With r2SCAN, we obtain for an O atom (of a hydroxyl; neighbours Ga at 1.89 Å (which has 4 O), Ga at 1.90 Å (4 O); H at 1.018 Å; 1.02 Å from the defect) at interstitial H (charge +1; as a hydroxyl; nearest metals Ga at 2.3 Å, Ga at 2.5 Å, Ga at 2.6 Å, Ga at 3.0 Å and Ga at 3.2 Å) in amorphous InGaO_x (In/Ga = 1/5) (remark: not checked against measurements; a learned potential made the glass; without the cell's charged background, about 0.2 eV higher per unit of positive charge; with the core hole its sign may differ) an O 1s binding energy shift without final-state effects, relative to the O average in the defect-free film of 0.77 eV and an O 1s binding energy shift in the initial-state approximation, relative to the same atom without the defect of 2.06 eV.

Calculations on the reaction Zr* + 4 F* + 2 Si(CH3)3(OCH3)(g) → Zr vacancy + ZrF2(OCH3)2(g) + 2 SiF(CH3)3(g) at a top Zr atom (originally bonded to 6 F) on amorphous ZrF4 (1.39 nm² cell) with rev-vdW-DF2//r²SCAN+rVV10 (remark: r2SCAN+rVV10 missed its lab check on which materials etch; one site of one small amorphous model) yield an overall reaction energy per atom removed of 2.15 eV.

With HSE06, we obtain for Pca2₁ HfO₂ with Sc on 12.5% and W on 6.25% of the cation sites (stress-free, one quasi-random Hf26Sc4W2O64 cell) (remark: not checked against measurements) a lattice parameter a of 5.254 Å, a cell length b of 5.019 Å and a c-axis lattice parameter of 5.053 Å.

Calculations on an overlayer of NH₃ on Al-terminated NiAl(100) (1.0 nm² cell) with optB88-vdW//rev-vdW-DF2 (remark: not checked against measurements) yield a mean energy of adsorption per adsorbed species at 7.0 nm⁻² (more negative = stronger binding, zero = unbound) of -0.89 eV and a mean energy of adsorption per adsorbed species at 8.0 nm⁻² (more negative = stronger binding, zero = unbound) of -0.77 eV.

With r²SCAN+rVV10, we obtain for the reaction O-H* + SiMe2Cl2 → O-SiMe2Cl* + HCl (first ligand exchange) on a-SiO₂ surface with an areal OH density of 4.1 × 10¹⁴ cm⁻² (1.45 nm² cell) (remark: one patch of a glass that a learned potential made) a ΔZPE‡ relative to the adsorbed pre-reaction complex of -0.01 eV, a change in zero-point energy from the separated reactants to the transition state of 0.00 eV, a vibrational zero-point contribution to the adsorption energy ΔE_ads in the pre-reaction complex of 0.01 eV and a ΔZPE (separated reactants → separated products) of -0.13 eV.

Calculations on a Ga atom (bonded to 5 O; 3.28 Å from the defect) at an O vacancy holding two H (charge 0; as two H on metals; the missing O was bonded to 3 Ga; nearest metals Ga at 1.9 Å, Ga at 2.2 Å, Ga at 2.6 Å, Ga at 2.7 Å and Ga at 2.9 Å) in amorphous Ga2O3 with HSE06 on r²SCAN geometries (remark: such values missed their lab check; a learned potential made the glass; the sign means little, as η is near 1) yield a C_Q(⁷¹Ga) of -12.3 MHz.

Calculations on H₂(a) → 2 H(a) over Ir(211) predosed with O to 9.1 atoms/nm² (1.09 nm² cell) with harmonic transition-state theory on rev-vdW-DF2 (remark: this method missed its lab check on clean surfaces' barriers; the layer has a lower arrangement that the search missed; the search may have missed a lower arrangement of the layer; the saddle is mainly another motion than the bond's breaking) yield a common logarithm of the reaction probability per surface collision from the gas phase at 300 °C, layer blocking not included of -1.1.

With r²SCAN+rVV10, we obtain for the reaction SiCl3* + H* → SiCl2* + HCl(g) (elimination from an adsorbed fragment; the group's Cl leaves with the other site's H) at two bonded surface atoms (Ge-SiCl3 and Ge-H) on otherwise H-terminated Ge(110) (1.36 nm² cell) (remark: not checked against measurements; a state with two lone dangling bonds may have a lower, spin-polarized form; other bonds change too) a ΔE_rxn (separated products) of 2.38 eV, a reaction energy, final state = products on the surface before desorption of 2.13 eV and a desorption energy of the gas-phase product of 0.25 eV.